Compound & Symmetry & Theory & Resistivity–mean free path product in the basal plane [10⁻¹⁶ Ω m²] & Product of resistivity and electron mean free path along the c direction [10⁻¹⁶ Ω m²] & ν$_{VRH}$ \\
\hline
tetragonal Pd-Ni-Ga compound PdNiGa & P4/nmm, tetragonal & PBEsol & 9.134 & 10.63 & 0.408 \\